Simulation summary

| Compound | Space group | Theory | Result |
|---|---|---|---|
| tetragonal Co₂NiZnN | P4/mmm | DFT (r2SCAN) | Vzz at the Co nucleus -3.06 ×10²¹ V/m²; ηQ(Co) 0.76; Co quadrupolar coupling constant CQ (absolute value) 31.1 MHz; maximum cobalt nuclear quadrupole resonance (NQR) frequency 6.25 MHz; Vzz at the Ni nucleus 3.46 ×10²¹ V/m²; ηQ(Ni) 0.00 |
| monoclinic PbCeI₆ | C2/c | r²SCAN+rVV10 | Vzz at the Pb nucleus -1.24 ×10²¹ V/m²; ηQ(Pb) 0.20; Vzz at the Ce nucleus 0.63 ×10²¹ V/m²; ηQ(Ce) 0.21 |
| CeCoOs | Imma | DFT (r2SCAN) | Vzz at the Co nucleus -4.17 ×10²¹ V/m²; ηQ(Co) 0.55; Co quadrupolar coupling constant CQ (absolute value) 42.3 MHz; maximum cobalt nuclear quadrupole resonance (NQR) frequency 8.78 MHz |
| orthorhombic CaCu₂Au₁₀ | Fmmm | DFT (r2SCAN) | Vzz at the Ca nucleus -0.29 ×10²¹ V/m²; ηQ(Ca) 0.25; Ca quadrupolar coupling constant CQ (absolute value) 0.283 MHz; maximum calcium nuclear quadrupole resonance (NQR) frequency 0.060 MHz; Vzz at the Cu nucleus 2.89 ×10²¹ V/m²; ηQ(Cu) 0.46 |